scalar-relativistic r2SCAN run on chromium–iridium neutral-atom pair in isolation, most stable electronic state found finished: energy difference ΔE between the second-lowest and lowest electronic configurations found at a separation of 0.4 Å = 1 eV, energy difference ΔE between the second-lowest and lowest electronic configurations found at a separation of 0.45 Å = 0.39 eV, energy difference ΔE between the second-lowest and lowest electronic configurations found at a separation of 0.5 Å = 0.19 eV, energy difference ΔE between the second-lowest and lowest electronic configurations found at a separation of 0.6 Å = 0.77 eV, energy difference ΔE between the second-lowest and lowest electronic configurations found at a separation of 0.7 Å = 0.23 eV, energy difference ΔE between the second-lowest and lowest electronic configurations found at a separation of 0.8 Å = 0.15 eV
scalar-relativistic r2SCAN run on iridium–platinum neutral-atom pair in isolation, most stable electronic state found finished: energy difference ΔE between the second-lowest and lowest electronic configurations found at a separation of 1.1 Å = 0.40 eV, energy difference ΔE between the second-lowest and lowest electronic configurations found at a separation of 1.2 Å = 0.16 eV, energy difference ΔE between the second-lowest and lowest electronic configurations found at a separation of 1.3 Å = 0.67 eV, energy difference ΔE between the second-lowest and lowest electronic configurations found at a separation of 1.4 Å = 0.57 eV, energy difference ΔE between the second-lowest and lowest electronic configurations found at a separation of 1.5 Å = 0.16 eV, energy difference ΔE between the second-lowest and lowest electronic configurations found at a separation of 1.6 Å = 0.17 eV
scalar-relativistic r2SCAN run on nickel–niobium neutral-atom pair in isolation, most stable electronic state found finished: energy difference ΔE between the second-lowest and lowest electronic configurations found at a separation of 1.5 Å = 0.01 eV, energy difference ΔE between the second-lowest and lowest electronic configurations found at a separation of 1.6 Å = 0.06 eV, energy difference ΔE between the second-lowest and lowest electronic configurations found at a separation of 1.8 Å = 0.16 eV, energy difference ΔE between the second-lowest and lowest electronic configurations found at a separation of 2 Å = 0.21 eV
scalar-relativistic r2SCAN run on argon–rhodium neutral-atom pair in isolation, most stable electronic state found finished: energy difference ΔE between the second-lowest and lowest electronic configurations found at a separation of 1.4 Å = 0.52 eV, energy difference ΔE between the second-lowest and lowest electronic configurations found at a separation of 1.5 Å = 0.36 eV, energy difference ΔE between the second-lowest and lowest electronic configurations found at a separation of 1.6 Å = 0.09 eV, energy difference ΔE between the second-lowest and lowest electronic configurations found at a separation of 1.8 Å = 0.29 eV, energy difference ΔE between the second-lowest and lowest electronic configurations found at a separation of 2 Å = 0.33 eV, energy difference ΔE between the second-lowest and lowest electronic configurations found at a separation of 2.2 Å = 0.26 eV
scalar-relativistic r2SCAN run on oxygen–neon neutral-atom pair in isolation, most stable electronic state found finished: energy difference ΔE between the second-lowest and lowest electronic configurations found at a separation of 1.4 Å = 0.83 eV, energy difference ΔE between the second-lowest and lowest electronic configurations found at a separation of 1.5 Å = 0.28 eV, energy difference ΔE between the second-lowest and lowest electronic configurations found at a separation of 1.8 Å = 0.93 eV, energy difference ΔE between the second-lowest and lowest electronic configurations found at a separation of 2 Å = 0.46 eV, energy difference ΔE between the second-lowest and lowest electronic configurations found at a separation of 2.2 Å = 0.23 eV, energy difference ΔE between the second-lowest and lowest electronic configurations found at a separation of 2.4 Å = 0.11 eV
scalar-relativistic r2SCAN run on selenium–lanthanum neutral-atom pair in isolation, most stable electronic state found finished: energy difference ΔE between the second-lowest and lowest electronic configurations found at a separation of 0.9 Å = 0.84 eV, energy difference ΔE between the second-lowest and lowest electronic configurations found at a separation of 1 Å = 0.42 eV, energy difference ΔE between the second-lowest and lowest electronic configurations found at a separation of 1.1 Å = 0.04 eV, energy difference ΔE between the second-lowest and lowest electronic configurations found at a separation of 1.2 Å = 0.48 eV, energy difference ΔE between the second-lowest and lowest electronic configurations found at a separation of 1.3 Å = 0.94 eV, energy difference ΔE between the second-lowest and lowest electronic configurations found at a separation of 1.4 Å = 0.19 eV
scalar-relativistic r2SCAN run on an isolated pair of neutral Ti and Tl atoms, lowest electronic state found finished: energy difference ΔE between the second-lowest and lowest electronic configurations found at a separation of 0.7 Å = 0.43 eV, energy difference ΔE between the second-lowest and lowest electronic configurations found at a separation of 0.8 Å = 0.19 eV, energy difference ΔE between the second-lowest and lowest electronic configurations found at a separation of 0.9 Å = 0.50 eV, energy difference ΔE between the second-lowest and lowest electronic configurations found at a separation of 1 Å = 0.54 eV, energy difference ΔE between the second-lowest and lowest electronic configurations found at a separation of 1.1 Å = 0.14 eV, energy difference ΔE between the second-lowest and lowest electronic configurations found at a separation of 1.2 Å = 0.29 eV
scalar-relativistic r2SCAN run on an isolated pair of neutral B and Sb atoms, lowest electronic state found finished: energy difference ΔE between the second-lowest and lowest electronic configurations found at a separation of 0.125 Å = 0.54 eV, energy difference ΔE between the second-lowest and lowest electronic configurations found at a separation of 1.6 Å = 0.51 eV, energy difference ΔE between the second-lowest and lowest electronic configurations found at a separation of 1.8 Å = 0.30 eV, energy difference ΔE between the second-lowest and lowest electronic configurations found at a separation of 2 Å = 0.84 eV
scalar-relativistic r2SCAN run on an isolated pair of neutral Lu and Bi atoms, lowest electronic state found finished: energy difference ΔE between the second-lowest and lowest electronic configurations found at a separation of 1.1 Å = 0.30 eV, energy difference ΔE between the second-lowest and lowest electronic configurations found at a separation of 1.2 Å = 0.47 eV, energy difference ΔE between the second-lowest and lowest electronic configurations found at a separation of 1.3 Å = 0.87 eV, energy difference ΔE between the second-lowest and lowest electronic configurations found at a separation of 1.4 Å = 0.23 eV, energy difference ΔE between the second-lowest and lowest electronic configurations found at a separation of 1.5 Å = 0.28 eV, energy difference ΔE between the second-lowest and lowest electronic configurations found at a separation of 1.6 Å = 0.70 eV
scalar-relativistic r2SCAN run on lithium–molybdenum neutral-atom pair in isolation, most stable electronic state found finished: energy difference ΔE between the second-lowest and lowest electronic configurations found at a separation of 1.8 Å = 0.35 eV, energy difference ΔE between the second-lowest and lowest electronic configurations found at a separation of 2 Å = 0.73 eV, energy difference ΔE between the second-lowest and lowest electronic configurations found at a separation of 2.2 Å = 0.73 eV, energy difference ΔE between the second-lowest and lowest electronic configurations found at a separation of 2.4 Å = 0.72 eV
scalar-relativistic r2SCAN run on helium–chromium neutral-atom pair in isolation, most stable electronic state found finished: energy difference ΔE between the second-lowest and lowest electronic configurations found at a separation of 0.25 Å = 0.97 eV, energy difference ΔE between the second-lowest and lowest electronic configurations found at a separation of 0.3 Å = 0.75 eV, energy difference ΔE between the second-lowest and lowest electronic configurations found at a separation of 0.35 Å = 0.53 eV, energy difference ΔE between the second-lowest and lowest electronic configurations found at a separation of 0.4 Å = 0.27 eV, energy difference ΔE between the second-lowest and lowest electronic configurations found at a separation of 0.45 Å = 0.01 eV, energy difference ΔE between the second-lowest and lowest electronic configurations found at a separation of 0.5 Å = 0.25 eV
scalar-relativistic r2SCAN run on sodium–tellurium neutral-atom pair in isolation, most stable electronic state found finished: energy difference ΔE between the second-lowest and lowest electronic configurations found at a separation of 2.2 Å = 0.19 eV, energy difference ΔE between the second-lowest and lowest electronic configurations found at a separation of 2.4 Å = 0.43 eV
scalar-relativistic r2SCAN run on carbon–arsenic neutral-atom pair in isolation, most stable electronic state found finished: energy difference ΔE between the second-lowest and lowest electronic configurations found at a separation of 0.125 Å = 1 eV, energy difference ΔE between the second-lowest and lowest electronic configurations found at a separation of 0.15 Å = 0.72 eV, energy difference ΔE between the second-lowest and lowest electronic configurations found at a separation of 0.2 Å = 0.31 eV, energy difference ΔE between the second-lowest and lowest electronic configurations found at a separation of 0.25 Å = 0.09 eV, energy difference ΔE between the second-lowest and lowest electronic configurations found at a separation of 0.35 Å = 0.34 eV, energy difference ΔE between the second-lowest and lowest electronic configurations found at a separation of 0.4 Å = 0.75 eV
scalar-relativistic r2SCAN run on potassium–tantalum neutral-atom pair in isolation, most stable electronic state found finished: energy difference ΔE between the second-lowest and lowest electronic configurations found at a separation of 1.5 Å = 0.94 eV, energy difference ΔE between the second-lowest and lowest electronic configurations found at a separation of 1.6 Å = 0.99 eV, energy difference ΔE between the second-lowest and lowest electronic configurations found at a separation of 1.8 Å = 0.57 eV, energy difference ΔE between the second-lowest and lowest electronic configurations found at a separation of 2 Å = 0.19 eV, energy difference ΔE between the second-lowest and lowest electronic configurations found at a separation of 2.2 Å = 0.06 eV, energy difference ΔE between the second-lowest and lowest electronic configurations found at a separation of 2.4 Å = 0.20 eV
scalar-relativistic r2SCAN run on neutral Ar atom interacting with a second neutral Ar atom in vacuum, most stable electronic state found finished: energy difference ΔE between the second-lowest and lowest electronic configurations found at a separation of 0.8 Å = 0.69 eV, energy difference ΔE between the second-lowest and lowest electronic configurations found at a separation of 0.9 Å = 0.14 eV, energy difference ΔE between the second-lowest and lowest electronic configurations found at a separation of 1 Å = 0.06 eV, energy difference ΔE between the second-lowest and lowest electronic configurations found at a separation of 1.1 Å = 0.52 eV, energy difference ΔE between the second-lowest and lowest electronic configurations found at a separation of 1.2 Å = 0.75 eV, energy difference ΔE between the second-lowest and lowest electronic configurations found at a separation of 1.4 Å = 0.10 eV
scalar-relativistic r2SCAN run on rhodium–barium neutral-atom pair in isolation, most stable electronic state found finished: energy difference ΔE between the second-lowest and lowest electronic configurations found at a separation of 0.6 Å = 0.12 eV, energy difference ΔE between the second-lowest and lowest electronic configurations found at a separation of 0.7 Å = 0.09 eV, energy difference ΔE between the second-lowest and lowest electronic configurations found at a separation of 0.8 Å = 0.29 eV, energy difference ΔE between the second-lowest and lowest electronic configurations found at a separation of 0.9 Å = 0.87 eV
scalar-relativistic r2SCAN run on neutral Os atom interacting with a second neutral Os atom in vacuum, most stable electronic state found finished: energy difference ΔE between the second-lowest and lowest electronic configurations found at a separation of 1 Å = 0.08 eV, energy difference ΔE between the second-lowest and lowest electronic configurations found at a separation of 1.1 Å = 0.28 eV, energy difference ΔE between the second-lowest and lowest electronic configurations found at a separation of 1.2 Å = 0.27 eV, energy difference ΔE between the second-lowest and lowest electronic configurations found at a separation of 1.3 Å = 0.15 eV, energy difference ΔE between the second-lowest and lowest electronic configurations found at a separation of 1.4 Å = 0.26 eV, energy difference ΔE between the second-lowest and lowest electronic configurations found at a separation of 1.5 Å = 0.32 eV
scalar-relativistic r2SCAN run on an isolated pair of neutral Ni and Hf atoms, lowest electronic state found finished: energy difference ΔE between the second-lowest and lowest electronic configurations found at a separation of 1.3 Å = 0.15 eV, energy difference ΔE between the second-lowest and lowest electronic configurations found at a separation of 1.4 Å = 0.02 eV, energy difference ΔE between the second-lowest and lowest electronic configurations found at a separation of 1.5 Å = 0.12 eV, energy difference ΔE between the second-lowest and lowest electronic configurations found at a separation of 1.6 Å = 0.15 eV, energy difference ΔE between the second-lowest and lowest electronic configurations found at a separation of 1.8 Å = 0.05 eV, energy difference ΔE between the second-lowest and lowest electronic configurations found at a separation of 2 Å = 0.02 eV
scalar-relativistic r2SCAN run on magnesium–krypton neutral-atom pair in isolation, most stable electronic state found finished: energy difference ΔE between the second-lowest and lowest electronic configurations found at a separation of 0.6 Å = 0.20 eV, energy difference ΔE between the second-lowest and lowest electronic configurations found at a separation of 0.7 Å = 0.15 eV, energy difference ΔE between the second-lowest and lowest electronic configurations found at a separation of 0.8 Å = 0.37 eV, energy difference ΔE between the second-lowest and lowest electronic configurations found at a separation of 0.9 Å = 0.61 eV, energy difference ΔE between the second-lowest and lowest electronic configurations found at a separation of 1 Å = 0.87 eV
scalar-relativistic r2SCAN run on scandium–lutetium neutral-atom pair in isolation, most stable electronic state found finished: energy difference ΔE between the second-lowest and lowest electronic configurations found at a separation of 1.5 Å = 0.36 eV, energy difference ΔE between the second-lowest and lowest electronic configurations found at a separation of 1.6 Å = 0.12 eV, energy difference ΔE between the second-lowest and lowest electronic configurations found at a separation of 1.8 Å = 0.04 eV, energy difference ΔE between the second-lowest and lowest electronic configurations found at a separation of 2 Å = 0.03 eV, energy difference ΔE between the second-lowest and lowest electronic configurations found at a separation of 2.2 Å = 0.04 eV, energy difference ΔE between the second-lowest and lowest electronic configurations found at a separation of 2.4 Å = 0.26 eV
scalar-relativistic r2SCAN run on cadmium–iridium neutral-atom pair in isolation, most stable electronic state found finished: energy difference ΔE between the second-lowest and lowest electronic configurations found at a separation of 2 Å = 0.10 eV, energy difference ΔE between the second-lowest and lowest electronic configurations found at a separation of 2.2 Å = 0.19 eV, energy difference ΔE between the second-lowest and lowest electronic configurations found at a separation of 2.4 Å = 0.20 eV
scalar-relativistic r2SCAN run on an isolated pair of neutral H and La atoms, lowest electronic state found finished: energy difference ΔE between the second-lowest and lowest electronic configurations found at a separation of 0.05 Å = 0.04 eV, energy difference ΔE between the second-lowest and lowest electronic configurations found at a separation of 0.07 Å = 0.04 eV, energy difference ΔE between the second-lowest and lowest electronic configurations found at a separation of 0.125 Å = 0.16 eV, energy difference ΔE between the second-lowest and lowest electronic configurations found at a separation of 0.15 Å = 0.35 eV, energy difference ΔE between the second-lowest and lowest electronic configurations found at a separation of 0.2 Å = 0.40 eV, energy difference ΔE between the second-lowest and lowest electronic configurations found at a separation of 0.25 Å = 0.43 eV
scalar-relativistic r2SCAN run on arsenic–lutetium neutral-atom pair in isolation, most stable electronic state found finished: energy difference ΔE between the second-lowest and lowest electronic configurations found at a separation of 1.8 Å = 0.49 eV, energy difference ΔE between the second-lowest and lowest electronic configurations found at a separation of 2 Å = 0.75 eV, energy difference ΔE between the second-lowest and lowest electronic configurations found at a separation of 2.2 Å = 0.68 eV
scalar-relativistic r2SCAN run on selenium–ruthenium neutral-atom pair in isolation, most stable electronic state found finished: energy difference ΔE between the second-lowest and lowest electronic configurations found at a separation of 1.6 Å = 0.20 eV, energy difference ΔE between the second-lowest and lowest electronic configurations found at a separation of 1.8 Å = 0.31 eV, energy difference ΔE between the second-lowest and lowest electronic configurations found at a separation of 2 Å = 0.64 eV